First-principles data

Formula & Space group & Case & Functional & Remark & Result & lab value \\
\hline
ordered Sc₀.₂₅Ga₀.₇₅N & Cm & (313̄) surface & r2SCAN & - & surface energy 1.6 J m⁻² & - \\
RbCrV₂O₇ & P2/c & - & r²SCAN+U & the magnetic order is undecided & net spin moment 0.3 μ_B/atom & - \\
SrGa₃Ge & I4mm & - & r2SCAN & - & net spin moment 0.0 μ_B/atom & - \\
ReMn₃As₄ & Pm & - & r²SCAN+DMFT at 600 K with a fixed double counting & - & relative change in resistivity for a tenfold reduction in the assumed scattering rate 2 %; DMFT power factor in the paramagnetic state at 600 K 0.4 μW/(cm K²); electron thermal conductivity at 600 K from dynamical mean-field theory 6.93 W/m·K & - \\
Al₂VO₅ & C2/c & - & r²SCAN+U & - & net spin moment 0.0 μ_B/atom & - \\
EuCu₃O₄ & Pm3̄n & - & r²SCAN+U, at 300 K with vibrations & - & atomic volume at room temperature with phonon contributions (r2SCAN+U) 11.50 Å³/atom & - \\
TiRu3C & Pm-3m & - & r2SCAN & - & volumetric mass density 9.42 g/cc; cohesive energy (E_coh) 6.49 eV per atom; electronic density of states at the Fermi level N(E_F) 0.253 per eV per atom & - \\
TiV₆Ge & Pm3̄ & - & r²SCAN, with independent particles & - & extinction coefficient κ of the film at a wavelength of 248 nm 2.99; n (film, λ = 248 nm) 1.89 & - \\
Mg₂ZnTe₃ & Imm2 & temperature: 300 & r²SCAN+rVV10 & - & phonon thermal conductivity κ_ph in the direction where it is highest, from the Boltzmann equation with r2SCAN at room temperature 11.10 W/m·K; mean κ_lat at room temperature with no phonon–isotope scattering (r2SCAN phonon BTE) 10.74 W/m·K; r2SCAN BTE 4ph share of heat-carrying phonon scattering at room temperature 18.5 %; Λ at κ_cum/κ_L = 0.5 (r2SCAN phonon BTE, 300 K) 201.4 nm; a-axis lattice thermal conductivity at room temperature (r2SCAN, phonon BTE) 11.10 W/m·K; lattice thermal conductivity along the b axis at room temperature (BTE, r2SCAN) 9.90 W/m·K & - \\
YPt3Si & P4mm & - & revTPSS & - & formation energy from the elements -1.1 eV per atom & - \\
Y₅Ru₂O₁₂ & C2/m & - & Meep, on r²SCAN with the gap of HSE06 & - & wire-grid polarizer extinction ratio at 365 nm 2.6 dB; TM transmittance of the wire-grid polarizer at 365 nm 90 % & - \\
Mg₂VO₃ & P3̄m1 & - & derived from Berry phases for the Born charges (r²SCAN+U) & - & max. principal BEC of V 1.89 e & - \\
Mo2Ga5 & P4/mbm & - & r2SCAN & - & B_0 147 GPa & - \\
La₄Ga₆O₁₅ & Ima2 & - & r²SCAN, from the elastic constants & - & polycrystalline longitudinal sound velocity 5.77 km/s; S-wave velocity V_S of the polycrystalline aggregate 2.92 km/s; Debye characteristic temperature from elastic data 407 K & - \\
Sc4SbTe4 & C2/m & - & r²SCAN+rVV10 & - & cell volume per atom 28 Å³/atom & - \\
La₂Ni₃Ga & P6₃/mmc & - & r2SCAN & - & formation energy from the elements -0.4 eV per atom & - \\
NaCuO2 & C2/m & - & Slack's formula on r²SCAN+U's elastic constants & - & Slack-model lattice thermal conductivity κ_L at room temperature 5.9 W/m·K & - \\
zinc blende gallium phosphide & F4̄3m & - & HSE06 & - & theoretical E_g^dir 2.72 eV; volumetric mass density 4.09 g/cc; energy relative to competing phases -453 meV atom⁻¹ & smallest direct gap = 2.9 eV, density = 4.13 g/cm³ (zincblende, 300 K) \\
alpha-magnesium sesquicarbide & - & (011) surface & r2SCAN & - & surface energy 0.9 J m⁻² & - \\
Hf2Zr2O & P-3m1 & - & r2SCAN & - & volumetric mass density 9.87 g/cc; energy relative to competing phases 106 meV atom⁻¹; cohesive energy (E_coh) 6.50 eV per atom; electronic density of states at the Fermi level N(E_F) 0.72 per eV per atom & - \\
tetragonal barium tungstate & - & - & r2SCAN & - & ion-clamped dielectric constant (r²SCAN) 3.27 & - \\
Ag₂GaBS₄ & I4̄ & - & the Bethe-Salpeter equation for an X-ray absorption spectrum (on r²SCAN's bands) & - & Bethe–Salpeter S 1s photoabsorption cross section at the lowest-energy peak 0.23 Mb & - \\
Sc2GeSe & P4/mmm & temperature: 300 & Boltzmann equation in r²SCAN+rVV10 & - & mean relative spectral width of the phonon modes at room temperature from Boltzmann transport theory at the r²SCAN level 0.40 %; relative coherence contribution to the lattice thermal conductivity at room temperature (BTE, r2SCAN) 0.00 % & - \\
CdGe₂O₅ & P1̄ & - & r²SCAN+rVV10 & - & B_0 150 GPa & - \\
perovskite lanthanum lutetium oxide & - & (001) surface & r2SCAN & - & surface energy 1.2 J m⁻² & - \\
YCuIn₂ & I4/mmm & - & r²SCAN+rVV10 & - & volumetric mass density 7.54 g/cc; energy relative to competing phases 22 meV atom⁻¹; cohesive energy (E_coh) 3.90 eV per atom; electronic density of states at the Fermi level N(E_F) 0.27 per eV per atom & - \\
CaY₂Te₄ & P2/m & - & strained cells' levels (r²SCAN, without spin-orbit coupling) & - & DP constant for holes 1.8 eV & - \\
Hf₃NbC₂N₂ & R3̄m & - & r2SCAN & - & net spin moment 0.0 μ_B/atom & - \\
HfH₂S & R3m & - & r²SCAN+rVV10 & - & net spin moment 0.0 μ_B/atom & - \\
FeIr₄ & I4/m & - & Meep, on r²SCAN & - & wire-grid polarizer extinction ratio at 248 nm 25.7 dB; TM transmittance of the wire-grid polarizer at 248 nm 57 % & - \\
murdochite-type Ni₆MnO₈ & Fm3̄m & face: (1 0 0) & a search for surface states (r²SCAN+U) & - & theoretical total in-gap energy width of surface states 0.96 eV; theoretical intrusion of filled surface bands into the bulk gap 0.32 eV; theoretical extension of empty surface states into the gap from the conduction band edge 0.63 eV & - \\
Fe₁₃Co₂ & C2/m & - & r2SCAN & - & cell volume per atom 12 Å³/atom & - \\